| compound | symmetry | case | method | remark | result |
|---|---|---|---|---|---|
| VSi$_2$ | P6$_2$22, no. 180 | Pt substituting for Si | PBEsol + defect scattering theory | not checked against measurements; only the initial slope, as a whole at.% may add far less | residual resistivity in the dilute limit (averaged over directions) 63.4 μΩ cm per at.% |
| AlN(10$\bar{1}$0) fully covered with Al–NH$_2$ and N–H groups (one adsorbate per top-layer Al or N) | - | band of the rock of CH3 bonded to C (mixed with the rock of CH2 bonded to C and N; the 3rd highest in wavenumber of 3 such; 2 modes per cell) at the reacting site after the step N-H* + Hf(NEtMe)4 → N-Hf(NEtMe)3* + HNEtMe, 0.9 nm² supercell | r²SCAN+rVV10 | noisy force constants; the product may have lower forms | harmonic wavenumber (intensity-weighted mean) 788 cm-1; harmonic wavenumber with D in place of H 581 cm-1 |
| Si | Fd$\bar{3}$m, no. 227 | ordered alloy with As substituting for 1 of 8 Si atoms, neutral Si$_7$As supercell, space group P$\bar{4}$3m | DFT (PBEsol) | - | mean lattice constant a (of the host's cell) 5.450 Å |
| a-InGaZnO (In:Ga:Zn = 2:2:1) | - | O atom (bonded to 2 In and 1 Ga; to 3 In and 1 Ga without the defect; 2.90 Å from the defect) at interstitial H (charge -1; as a hydroxyl; nearest metals Ga at 2.4 Å, Zn at 2.4 Å, Ga at 2.6 Å, In at 2.8 Å and Zn at 2.9 Å) | LAK on r²SCAN geometries | such values missed their lab check; a learned potential made the glass; it may ionize in a larger cell; metals trap two of the electrons, and in HSE06 such forms are almost never as stable as charge +1 | quadrupole coupling C_Q of ¹⁷O 4.74 MHz |
| 3C-SiC | - | As substituting for C, N$_{defect}$ = 1e20 cm^-3, charge state +1, free-carrier scattering omitted | PBEsol (partly with r²SCAN force constants) + T-matrix and Boltzmann transport | the same calculation in r2SCAN missed its lab check on dopants that give free carriers; the defect's scattering is probably a little low; may not be converged in the phonon mesh | lattice thermal conductivity at 300 K (with only the defect's force-constant change) 333 W/(m K) |
| second intermediate in the aqueous cleavage of the Si-N bond of Si(OH)2-NH in the ring Si(OH)2NH(SiH2NH)2 (a cluster model of silicon nitride) by F⁻ | - | 3 further explicit waters, etchant at 1 mol/L, associative path; at this point: adduct | B3LYP-D4/C-PCM | - | Si-N distance (bond to the leaving group) 2.071 Å; Si-F distance (new bond) 1.714 Å; angle between the new bond and the bond to the leaving group 174 degrees |
| the second transition state in the aqueous cleavage of the Si-N bond of SiF3-N(SiH3)2 (a cluster model of silicon nitride) by acid hydrolysis with H3O⁺ | - | 3 further explicit waters, etchant at 1 mol/L, associative path; at this point: 2 H transfers | B3LYP-D4/C-PCM | - | Si-N distance (bond to the leaving group) 1.722 Å; magnitude of the imaginary frequency 125 cm-1 |
| aqueous oxidation of the Si-H bond of Si(OSiH3)3-H (a cluster model of silicon's native oxide) by H2O2 | - | extra explicit H2O: 3, etchant: 1 mol/L, reaction type: multistep oxidation | LC-ωPBE-D3(BJ)/SMD//B3LYP-D4 | this method missed its lab check | Gibbs energy of the reactant complex relative to the separated reactants (25 °C) 37.2 kJ/mol; Gibbs energy of the intermediate relative to the separated reactants (adduct, 25 °C) 86.1 kJ/mol; Gibbs energy of the second transition state relative to the separated reactants (H-O forms, Si-H breaks, O-O breaks and H transfer, 25 °C) 143.9 kJ/mol; Gibbs energy of the product complex relative to the separated reactants (25 °C) -425.3 kJ/mol |